First-principles data

Within the Wannier-Mott model (on r2SCAN's masses and permittivity), CdIn$_{2}$GeN$_{4}$ (I$\bar{4}$2m, no. 121) (remark: by the Wannier-Mott model) is found to have a binding energy of the lowest singlet exciton on G0W0's levels of 0.011 eV.